## amorphous In-Ga-O with In:Ga = 2:1, O atom (bonded to 2 In and 1 Ga; 2.69 Å from the defect) at interstitial H (charge -1; as H on metal; nearest metals Ga at 1.8 Å, In at 1.8 Å, In at 2.9 Å, Ga at 3.0 Å and Ga at 3.3 Å)
r²SCAN results
remark: not checked against measurements; a learned potential made the glass; usually not the lowest form at this charge; without the cell's charged background, about 0.2 eV higher per unit of positive charge; with the core hole its sign may differ
O 1s binding energy shift without final-state effects, relative to the O average in the defect-free film: -0.14 eV
defect-induced initial-state shift in the O 1s binding energy of the same atom: -0.06 eV

## amorphous In-Zn-O with In:Zn = 1:3, O atom (bonded to 2 In and 2 Zn; 3.10 Å from the defect) at an O vacancy (charge +2; the missing O was bonded to 1 In and 3 Zn; nearest metals Zn at 2.0 Å, Zn at 2.3 Å, In at 2.6 Å, Zn at 2.7 Å and Zn at 3.3 Å)
r²SCAN results
remark: not checked against measurements; a learned potential made the glass; without the cell's charged background, about 0.2 eV higher per unit of positive charge; with the core hole its sign may differ
O 1s binding energy shift without final-state effects, relative to the O average in the defect-free film: -0.06 eV
defect-induced initial-state shift in the O 1s binding energy of the same atom: 0.07 eV

## non-crystalline In–Ga–Zn oxide with [In]:[Ga]:[Zn] = 2:1:2, O atom (bonded to 2 In and 2 Zn; 3.31 Å from the defect) at an O vacancy (charge +2; the missing O was bonded to 2 In and 1 Zn; nearest metals In at 2.1 Å, In at 2.4 Å, Zn at 2.7 Å, Ga at 3.1 Å and Zn at 3.4 Å)
r²SCAN results
remark: not checked against measurements; a learned potential made the glass; without the cell's charged background, about 0.2 eV higher per unit of positive charge; with the core hole its sign may differ
O 1s binding energy shift without final-state effects, relative to the O average in the defect-free film: 0.48 eV
defect-induced initial-state shift in the O 1s binding energy of the same atom: 0.14 eV

## non-crystalline In–Ga–Zn oxide with [In]:[Ga]:[Zn] = 1:1:2, O atom (bonded to 1 In and 3 Zn; 3.20 Å from the defect) at interstitial H (charge -1; as a hydroxyl; nearest metals Zn at 2.5 Å, Zn at 2.6 Å, Ga at 2.9 Å, In at 3.4 Å and Ga at 3.5 Å)
r²SCAN results
remark: not checked against measurements; a learned potential made the glass; metals trap two of the electrons, and in HSE06 such forms are almost never as stable as charge +1; without the cell's charged background, about 0.2 eV higher per unit of positive charge; with the core hole its sign may differ
O 1s binding energy shift without final-state effects, relative to the O average in the defect-free film: 0.14 eV
defect-induced initial-state shift in the O 1s binding energy of the same atom: -0.20 eV

## amorphous InGaZnO4 with a low mass density of 5.24 g cm⁻³, O atom (bonded to 2 In and 2 Zn; 3.43 Å from the defect) at interstitial H (charge -1; as a hydroxyl; nearest metals Zn at 2.7 Å, In at 2.8 Å, Ga at 2.8 Å, In at 3.0 Å and Zn at 3.1 Å)
r²SCAN results
remark: not checked against measurements; a learned potential made the glass; metals trap two of the electrons, and in HSE06 such forms are almost never as stable as charge +1; includes a lasting rearrangement of the glass; without the cell's charged background, about 0.2 eV higher per unit of positive charge; with the core hole its sign may differ
O 1s binding energy shift without final-state effects, relative to the O average in the defect-free film: -0.04 eV
defect-induced initial-state shift in the O 1s binding energy of the same atom: -0.41 eV

## amorphous In-Ga-Zn oxide (In:Ga:Zn = 2:2:1), O atom (of a hydroxyl; neighbours Ga at 2.08 Å (which has 5 O), In at 2.23 Å (6 O), In at 2.33 Å (5 O); H at 0.973 Å; 0.97 Å from the defect) at interstitial H (charge +1; as a hydroxyl; nearest metals Ga at 2.5 Å, In at 2.7 Å, Ga at 2.8 Å, Zn at 2.8 Å and In at 2.9 Å)
r²SCAN results
remark: not checked against measurements; a learned potential made the glass; without the cell's charged background, about 0.2 eV higher per unit of positive charge; with the core hole its sign may differ
O 1s binding energy shift without final-state effects, relative to the O average in the defect-free film: 0.90 eV
defect-induced initial-state shift in the O 1s binding energy of the same atom: 1.09 eV

## amorphous In-Zn-O with In:Zn = 1:1, O atom (bonded to 2 In and 2 Zn; 3.98 Å from the defect) at an O vacancy holding one H (charge +1; as H on metal; the missing O was bonded to 3 In and 1 Zn; nearest metals Zn at 1.9 Å, In at 2.2 Å, In at 2.6 Å, In at 2.7 Å and Zn at 2.7 Å)
r²SCAN results
remark: not checked against measurements; a learned potential made the glass; without the cell's charged background, about 0.2 eV higher per unit of positive charge; with the core hole its sign may differ
O 1s binding energy shift without final-state effects, relative to the O average in the defect-free film: -0.12 eV
defect-induced initial-state shift in the O 1s binding energy of the same atom: 0.02 eV

## non-crystalline In–Ga–Zn oxide with [In]:[Ga]:[Zn] = 3:1:1, O atom (bonded to 2 Ga and 1 Zn; 2.99 Å from the defect) at an O vacancy holding one H (charge -1; as H on metal; the missing O was bonded to 2 In and 2 Zn; nearest metals Zn at 2.0 Å, In at 2.3 Å, In at 2.4 Å, Ga at 2.5 Å and Zn at 2.6 Å)
r²SCAN results
remark: not checked against measurements; a learned potential made the glass; it may ionize in a larger cell; metals trap two of the electrons, and in HSE06 such forms are almost never as stable as charge +1; without the cell's charged background, about 0.2 eV higher per unit of positive charge; with the core hole its sign may differ
O 1s binding energy shift without final-state effects, relative to the O average in the defect-free film: 0.03 eV
defect-induced initial-state shift in the O 1s binding energy of the same atom: -0.13 eV

## non-crystalline In–Ga–Zn oxide with [In]:[Ga]:[Zn] = 1:3:6, O atom (bonded to 1 Ga and 3 Zn; 2.99 Å from the defect) at an O vacancy holding two H (charge 0; as two H on metals; the missing O was bonded to 1 Ga and 3 Zn; nearest metals Ga at 1.9 Å, Zn at 2.0 Å, Zn at 2.0 Å, Zn at 2.3 Å and Ga at 3.4 Å)
r²SCAN results
remark: not checked against measurements; a learned potential made the glass; with the core hole its sign may differ
O 1s binding energy shift without final-state effects, relative to the O average in the defect-free film: -0.33 eV
defect-induced initial-state shift in the O 1s binding energy of the same atom: 0.09 eV

## non-crystalline In–Ga–Zn oxide with [In]:[Ga]:[Zn] = 10:1:1, O atom (bonded to 3 In; 3.09 Å from the defect) at interstitial H (charge +1; as a hydroxyl; nearest metals Zn at 2.4 Å, In at 2.6 Å, Ga at 2.6 Å, In at 2.7 Å and In at 2.8 Å)
r²SCAN results
remark: not checked against measurements; a learned potential made the glass; without the cell's charged background, about 0.2 eV higher per unit of positive charge; with the core hole its sign may differ
O 1s binding energy shift without final-state effects, relative to the O average in the defect-free film: -0.24 eV
defect-induced initial-state shift in the O 1s binding energy of the same atom: 0.06 eV

## amorphous In-Ga-Zn oxide (In:Ga:Zn = 3:1:2), O atom (bonded to 1 In, 1 Ga and 1 Zn; to 1 In, 1 Ga and 2 Zn without the defect; 1.80 Å from the defect) at interstitial H (charge +1; as a hydroxyl; nearest metals In at 2.6 Å, In at 2.7 Å, In at 2.7 Å, Zn at 2.9 Å and Ga at 3.0 Å)
r²SCAN results
remark: not checked against measurements; a learned potential made the glass; the structure isn't a minimum in HSE06; without the cell's charged background, about 0.2 eV higher per unit of positive charge; with the core hole its sign may differ
O 1s binding energy shift without final-state effects, relative to the O average in the defect-free film: 0.54 eV
defect-induced initial-state shift in the O 1s binding energy of the same atom: -0.11 eV

## non-crystalline In–Ga–Zn oxide with [In]:[Ga]:[Zn] = 4:2:3, O atom (bonded to 3 In and 1 Zn; 2.76 Å from the defect) at interstitial H (charge -1; as H on metal; nearest metals Zn at 1.7 Å, Zn at 1.8 Å, In at 2.4 Å, In at 3.2 Å and Ga at 3.2 Å)
r²SCAN results
remark: not checked against measurements; a learned potential made the glass; usually not the lowest form at this charge; includes a lasting rearrangement of the glass; without the cell's charged background, about 0.2 eV higher per unit of positive charge; with the core hole its sign may differ
O 1s binding energy shift without final-state effects, relative to the O average in the defect-free film: -0.02 eV
defect-induced initial-state shift in the O 1s binding energy of the same atom: -0.16 eV

## non-crystalline In–Ga–Zn oxide with [In]:[Ga]:[Zn] = 1:4:1, O atom (bonded to 3 Ga; 3.44 Å from the defect) at an O vacancy holding one H (charge -1; as H on metal; the missing O was bonded to 3 Ga; nearest metals Ga at 1.8 Å, Ga at 2.2 Å, Ga at 2.4 Å, Ga at 2.8 Å and Zn at 3.2 Å)
r²SCAN results
remark: not checked against measurements; a learned potential made the glass; it may ionize in a larger cell; metals trap two of the electrons, and in HSE06 such forms are almost never as stable as charge +1; without the cell's charged background, about 0.2 eV higher per unit of positive charge; with the core hole its sign may differ
O 1s binding energy shift without final-state effects, relative to the O average in the defect-free film: -0.20 eV
defect-induced initial-state shift in the O 1s binding energy of the same atom: -0.35 eV

## non-crystalline In–Ga–Zn oxide with [In]:[Ga]:[Zn] = 4:1:1, O atom (bonded to 3 In; 3.03 Å from the defect) at interstitial H (charge +1; as a hydroxyl; nearest metals Ga at 2.4 Å, In at 2.7 Å, In at 2.7 Å, Ga at 2.9 Å and Ga at 3.1 Å)
r²SCAN results
remark: not checked against measurements; a learned potential made the glass; without the cell's charged background, about 0.2 eV higher per unit of positive charge; with the core hole its sign may differ
O 1s binding energy shift without final-state effects, relative to the O average in the defect-free film: -0.09 eV
defect-induced initial-state shift in the O 1s binding energy of the same atom: 0.04 eV

## non-crystalline In–Ga–Zn oxide with [In]:[Ga]:[Zn] = 2:1:1, O atom (bonded to 1 In, 1 Ga and 1 Zn; 3.92 Å from the defect) at interstitial H (charge +1; as a hydroxyl; nearest metals Zn at 2.5 Å, In at 2.5 Å, In at 2.6 Å, Ga at 2.7 Å and In at 3.1 Å)
r²SCAN results
remark: not checked against measurements; a learned potential made the glass; without the cell's charged background, about 0.2 eV higher per unit of positive charge; with the core hole its sign may differ
O 1s binding energy shift without final-state effects, relative to the O average in the defect-free film: -0.34 eV
defect-induced initial-state shift in the O 1s binding energy of the same atom: 0.10 eV

## amorphous In-Ga-Zn oxide (In:Ga:Zn = 5:1:3), O atom (bonded to 2 In and 1 Zn; 3.05 Å from the defect) at interstitial H (charge -1; as a hydroxyl; nearest metals Zn at 2.6 Å, In at 2.8 Å, In at 2.9 Å, In at 3.1 Å and In at 3.1 Å)
r²SCAN results
remark: not checked against measurements; a learned potential made the glass; metals trap two of the electrons, and in HSE06 such forms are almost never as stable as charge +1; includes a lasting rearrangement of the glass; without the cell's charged background, about 0.2 eV higher per unit of positive charge; with the core hole its sign may differ
O 1s binding energy shift without final-state effects, relative to the O average in the defect-free film: -0.23 eV
defect-induced initial-state shift in the O 1s binding energy of the same atom: -0.01 eV